First-principles data

crystal & symmetry & system & functional & remark & result \\
\hline
Hf2Sn2Ge4SO15 & #8 & short dopant–dopant distance & r2SCAN & doubtful: it includes the strain energy of another functional's geometry & interaction energy of the pair (negative for attraction) -0.883 eV \\
Mg2Zn4S3Se3 & #8 & neutral missing sulfur atom (site 1 of 3), 24 atoms/cell & PBEsol & - & calculated widest gap near the Fermi level 1.412 eV; calculated gap between filled and empty levels 1.412 eV \\
Rb4K8SbAsBi2 & #44 & - & HSE06 & - & density 2.887 g/cm³; mean distance to the nearest neighbour 3.528 Å; lattice constant a 6.273 Å; lattice constant b 21.43 Å; lattice constant c 10.86 Å; mean distance from Sb to its 11 nearest neighbours 3.850 Å \\
RhCo2Al4 & #166 & neutral native aluminum interstitial, 28-atom supercell, elemental reference states & r2SCAN+rVV10 & - & formation energy -1.04 eV \\
Mg2Cd3S3Se2 & #44 & - & HSE06 & - & calculated widest gap near the Fermi level 2.337 eV; calculated gap between filled and empty levels 2.337 eV \\
CsHgInCl6 & #149 & (11-20) facet, 10.1 Å thick film & HSE06 & - & calculated smallest direct gap 4.307 eV \\
ZrGeO4 & I41/a & Ni substituting for Ge, 1 in 4 & N12 & - & net spin moment of the cell 2 μB; largest spin moment on one atom 1.077 μB \\
WCo4Al & #164 & (10-10) facet, 12.0 Å thick film & r2SCAN & - & calculated band gap 0.00 eV \\
AgBiF4 & #109 & - & PBEsol & - & lattice constant a 7.670 Å; lattice constant c 7.404 Å; density 5.991 g/cm³; mean distance to the nearest neighbour 2.240 Å; shortest distance between two atoms 2.168 Å \\
Ag2PbBr4 & C2/m & (110) surface, 12.7 Å film & r2SCAN & - & surface energy 0.16 J/m² \\
NaCoF3 & Pnma & (100) surface, 11.2 Å film & r2SCAN & not the ground state & ionization potential 5.44 eV \\
Rb2NaRhBr6 & #164 & neutral missing bromine atom, 30 atoms/cell & r2SCAN+rVV10 & - & net spin moment of the cell 1 μB; largest spin moment on one atom 0.725 μB \\
Pd2NiSn4 & #166 & antimony at the tin position (7-fold site), 1 of 16 replaced & r2SCAN+SOC & - & density of states within about 0.4 eV of the Fermi level 0.374 states/eV per atom \\
Fe4Co3 & #139 & - & r2SCAN & - & lattice constant a 2.833 Å; lattice constant c 20.00 Å; density 8.278 g/cm³; mean distance to the nearest neighbour 2.453 Å; shortest distance between two atoms 2.451 Å \\
Zr3Ta2Ti3Si8 & Pm & neutral Ti vacancy (site 3 of 3), 32-atom cell, from the pure elements & r2SCAN & - & formation energy 2.81 eV \\
Y2C & Fd-3m & (001) surface, 12.8 Å film & r2SCAN & - & surface energy 0.91 J/m² \\